## amorphous Al$_{2}$O$_{3}$/amorphous In$_{3}$GaZn$_{2}$O$_{8}$ heterostructure, added Ti atom (bonded to 5 O at 1.74 to 2.08 Å; 2.3 Å into the amorphous In3GaZn2O8 from the interface) at Ti on In's site with added H (charge +2; 1.9 Å into the amorphous In3GaZn2O8 from the interface) in a stack
HSE06 results
remark: one small model of the interface
IAO partial charge on Ti in the ground state: 1.52 e